Simulation summary

Crystal, Space group, Case, Functional, Remark, Result
C on O's site with added H near the interface of amorphous Al2O3 on bixbyite In2O3(001), -, 0.4 Å into the amorphous Al2O3 from interface 1, HSE06 hybrid DFT, one site in one model, "spin-only total magnetic moment of the supercell, charge state -1 0.00 Bohr magnetons"
"Al/Hf(0001) (single adatom, B step, triangular microfacet)", -, -, transition-state theory on RPBE with PBEsol's prefactor, the same calculation in r2SCAN+rVV10 missed its lab check on barriers, "hopping rate per path along the step edge, at its foot, at 25 °C 330000 s⁻¹; hopping rate per path along the step edge, at its foot, at 100 °C 8.6e+06 s⁻¹; hopping rate per path along the step edge, at its foot, at 250 °C 3.5e+08 s⁻¹; hopping rate per path along the step edge, at its foot, at 400 °C 2.8e+09 s⁻¹"
bilayer of GaSe-type Ga2SeTe (Te-Ga-Ga-Se from the bottom) on SnSe2 sliding from AbC AccA to AbC BaaB stacking, -, "stacking sequence read from the bottom up, capital letters denote anions, lattice-matched by strain", r²SCAN+rVV10, not checked against measurements, lattice parameter a 3.866 Å; in-plane strain εxx = εyy of the SnSe2 layer 1.31 %; biaxial strain of the GaSe-type Ga2SeTe (Te-Ga-Ga-Se from the bottom) layer -1.25 %; magnitude of the electrostatic potential step across a lone GaSe-type Ga2SeTe layer on this lattice 0.339 V
first transition state in the aqueous oxidation of the Ge-Ge bond of Ge(OGeH3)2(GeH3)-GeH3 (a cluster model of germanium under its native oxide) by HO2⁻, -, "3 further explicit waters, etchant at 1 mol/L, multistep oxidation; at this point: Ge-O forms", ωB97M-V/SMD//B3LYP-D4, the vibrations don't confirm a saddle, Ge(central)–Ge(leaving) Wiberg index 0.92; intrinsic atomic orbital (IAO) charge on the Ge center 0.90 e; leaving-germanium IAO charge 0.24 e; bond order (Wiberg) of the nascent Ge–O bond 0.09
amorphous 1:3:2 indium-gallium-zinc oxide, -, "Ga atom (neighbours O at 1.84, 1.88, 2.05 and 2.08 Å; H at 1.63 Å; nearest metal Zn at 2.89 Å; 1.63 Å from the defect) at an O vacancy holding two H (charge 0; as two H on metals; the missing O was bonded to 2 Ga and 2 Zn; nearest metals Zn at 1.9 Å, Ga at 2.0 Å, Ga at 2.1 Å, Zn at 2.4 Å and Zn at 3.4 Å)", r²SCAN ΔSCF, not checked against measurements; a learned potential made the glass, XPS chemical shift ΔEb of the Ga 2p level relative to its mean in the defect-free film -0.10 eV
unpassivated (110) face of rutile-structured GeO2, -, "ordered monolayer of the amine C18H39N (R-NH2 → RNH2*, R = octadecyl), surface density 4.2 molecules per nm², 3 in each cell", optB88-vdW on rev-vdW-DF2 geometries, this kind of calculation missed its lab check; sensitive to the slab's thickness; such changes were mostly too negative; not every molecule is bonded to the surface, coating-induced work function change Δφ from the vacuum level shift under flat-band conditions -2.99 eV
baddeleyite (ZrO2), -, "Nb_Zr defect, charge -1, spin 1, about C1 symmetry, nucleus: O with 2 Zr at 2.01 to 2.09 Å and 1 Nb at 2.13 Å, 2.13 Å from the atom with the most spin", r²SCAN on HSE06 geometries, in a test radical the isotropic part was over 25% off the all-electron value, ¹⁷O A_iso -0.40 MHz; anisotropic ¹⁷O hyperfine coupling constant b (A∥ = a + 2b) 1.09 MHz
V_Si near the interface of SiO2 on a strain-relaxed Si0.25Ge0.75(001) substrate, -, "1.0 Å into the Si0.25Ge0.75 from interface 1, at a site bonded to 1 Ge + 1 O + 2 Si", HSE06 hybrid DFT, one site in one model; shallow levels aren't counted; a nearby site is lower; a lower state of another sort isn't counted; includes a wider rearrangement of the stack; its rebonding leaves an atom further out short of a bond, "stable charge state q at EF = EV (Si0.25Ge0.75) 0.00 e; q(EF = E_CBM), Si0.25Ge0.75 -2 e"
H-terminated 4H-SiC(0001) (one H per surface Si atom), -, "etch step (*C)SiF3 + HF(g) → *CH + SiF4(g) (HF breaking the last Si-C back bond; once the site has reacted with 2 HF), simulation box with 0.98 nm² in-plane area", RPBE//r²SCAN+rVV10, r2SCAN+rVV10 missed its lab check on barriers; a higher saddle may lie on the way; on the hexagonally stacked one of this polytype's two terraces; other bonds change too; the saddle covers only a later part of the step, intrinsic activation barrier (referenced to the adsorbed reactants) 1.06 eV; ETS (relative to separated reactants) 1.02 eV
TiSi, Pnma, V_Ti–I complex, r²SCAN+rVV10 on rescaled r²SCAN geometries, "not checked against measurements; the lowest interstitial has a host atom off its site, which may take a high barrier to reach; in the undisturbed crystal it would dissolve less, bind to vacancies much more strongly and perhaps move faster; the small cell strains the interstitial, raising its energy", base-10 logarithm of the number of vacancies per host atom needed to bind half of the iodine atoms at 100 °C -74.1; base-10 logarithm of the number of vacancies per host atom needed to bind half of the iodine atoms at 400 °C -41.0; base-10 logarithm of the number of vacancies per host atom needed to bind half of the iodine atoms at 800 °C -25.6
amorphous In-Ga-Zn oxide (In:Ga:Zn = 1:4:1), -, "Ga atom (bonded to 4 O at 1.82 to 1.90 Å), defect-free, quenched sample 5", LAK on r²SCAN geometries, such values missed their lab check; a learned potential made the glass, NQCC C_Q for Ga-71 -14.8 MHz
Ti on the Mo site at the coincidence interface between tetragonal MoSi2(110) and N-terminated TiN(111), -, "area per solute 0.71 nm², supercell with 4:9 surface cells, rotation angle 0.1°, in-plane strains in TiN of 0.9% and 0.6%", r2SCAN meta-GGA, "this method missed its lab check; an idealized interface, with no sites tried inside the TiN; a lower, rearranged form isn't counted; the fracture surfaces are metastable", "free-surface minus interface segregation energy per solute atom (Rice-Wang, negative = embrittling), with the solute on the MoSi2 fracture surface 0.97 eV; ΔW_sep/A, solute on the MoSi2 fracture surface 0.22 J m⁻²"